compound, space group, case, theory, result
V6MnCo, Cmmm, at 7.5 GPa, r2SCAN+rVV10, atomic volume 11.8 A^3/atom
MoCu₃Al₆ intermetallic, P3m1, -, SevenNet-0 (machine-learned potential), elastic constant C44 23.24 GPa; Poisson's ratio ν_H in the Hill approximation 0.455